crystal; space group; case; method; result
Bi₂SnTe₄; I-4m2, #119; pressurized to 1 GPa; GFN1-xTB (tight binding); volume 29.9 Å³/atom
SnPbY₂O₆; R-3, #148; -; HSEsol; theoretical smallest direct gap 4.372 eV
YAl2N3; P-3m1; -; PBE; "lowest optical phonon at the zone centre (negative if imaginary) 132.8 cm⁻¹; mean electronic relative permittivity 7.622; long-wavelength refractive index (mean over directions) 2.761"
ZrS2; I-42d; -; MACE-MPA-0 (machine-learned potential); "shear modulus (Hill average) 7.98 GPa; Young's modulus (Hill average) 19.95 GPa; elastic constant C11 22.88 GPa; elastic constant C12 1.48 GPa; elastic constant C13 12.41 GPa; elastic constant C33 32.00 GPa"